Calculated properties

- orthorhombic molybdenum monoboride, Au(Mo), 7.14% Au-doped: r2SCAN+SOC DOS within ~0.4 eV of E_F 0.408 states/eV per atom
- monoclinic Ca6 Ga1 Mg1 (C2/m, #12), Zn(Ga), 1 in every 4 substituted: HSE06 DOS within ~0.4 eV of E_F 0.676 states/eV per atom
- orthorhombic Nb13 Ti3 (Amm2, #38), Sc(Nb) (site 3 of 7), 1 in every 26 substituted: GGA-PBEsol DOS within ~0.4 eV of E_F 1.459 states/eV per atom
- tetragonal Mo1 Pd1 Ta2 (P4/mmm, #123), W(Mo), 1 in every 8 substituted: r²SCAN DOS within ~0.4 eV of E_F 0.770 states/eV per atom